When iodine(I) bromide in P21/c is calculated with PBEsol+D3, the lowest optical phonon frequency at Γ (imaginary shown as negative) is 16.27 cm-1.
We ran PBEsol on Mg2SiGeAs4 in I-4 and found that its elastic stiffness coefficient c13 is 49.94 GPa, its elastic stiffness coefficient c33 is 66.86 GPa, its elastic stiffness coefficient c44 is 38.46 GPa, its Poisson's ratio νH in the Hill approximation is 0.310, its longitudinal wave velocity of the polycrystalline aggregate is 4.909 km/s and its S-wave velocity of the polycrystalline material is 2.577 km/s.
When Pb4S2SeTe in Cm is calculated with r2SCAN (remark: doubtful), the electron band mass is 0.16 m_e.
When Sr2PdCuAs2 in P-6m2 is calculated with r2SCAN (remark: doubtful), the basal-plane ρe-ph at room temperature is 17.98 μΩ cm, the electron-phonon coupling constant λ is 0.278 and the electronic mean free path at room temperature is 12.46 nm.
We ran optB88-vdW on manganic fluoride in Pm-3m (remark: without LO-TO splitting) and found that its highest-frequency Γ mode without LO–TO splitting is 537 cm-1.
When Ga4InP2As3 in R3m (under 4 GPa) is calculated with PBEsol, the V/N is 21.6 Å^3/atom.
We ran MACE-MPA-0 (machine-learned potential) on ZnNbSc2 in P4/mmm and found that its K0 is 84 GPa.
We ran r2SCAN on Rh2W3Ta in Cmmm and found that its formation energy per atom is -0.10 eV per atom.